Simulation summary

We ran r2SCAN on Ba₂Pt₃Zn₆ [P31m] and found that its unit-cell parameter a is 7.883 Å and its cell length c is 4.284 Å.
We ran r2SCAN on Si substituting for Ti in B2 TiRu (1/16 substitution) and found that its unit-cell parameter a is 3.057 Å, its mean distance between the dopant and its 8 nearest neighbours is 2.627 Å and its per-atom volume change ΔV/V0 is -0.958 %.
We ran r2SCAN on Sc substituting for Hf in a sheet of HfSn2Se6 (1 in 4) and found that its unit-cell parameter a is 6.611 Å, its geometric thickness (center to center of the outermost atoms) is 3.175 Å, its mean distance between the dopant and its 6 nearest neighbours is 2.740 Å and its relative change in area per atom is -0.687 %.
We ran r2SCAN on Au substituting for Al in Ta4AlC3 [P63/mmc] (25% Au) and found that its unit-cell parameter a is 3.128 Å, its cell length c is 24.19 Å, its mean distance between the dopant and its 12 nearest neighbours is 3.021 Å and its per-atom volume change ΔV/V0 is 0.258 %.